Computed values

thermal ALD of Ni2Si on Ni-terminated δ-Ni2Si(100) (axes b < a < c) from NiCp2, then SiH3Cl (doses: 10 Pa for 2 s then 100 Pa for 10 s, with 5 s purges) was studied in a mean-field microkinetic model on RPBE//rev-vdW-DF2 (worse than guessing on published processes) (remark: this model missed its lab check; the model has no sink for the precursor's carbon, so any that stays limits growth; saturation is unsure, as dense layers rebuild the surface; no growth of Ni2Si; that may be false, as this functional puts deposition too far uphill), where its net growth per cycle (GPC) of Ni at 400 °C equals 0.00 atoms/nm² and its net growth per cycle (GPC) of Si at 400 °C equals 0.00 atoms/nm².